Crystal & Space group & System & Method & Calculated band gap [eV] \\
\hline
tetragonal Hf₂MnPt₉ intermetallic & P4/mmm & spins alternating (001) planes & DFT-HSE06 & 0.00 \\
orthorhombic VAu₂ intermetallic & Cmcm & -0.5% biaxial strain in the (001) plane & DFT-r2SCAN & 0.00 \\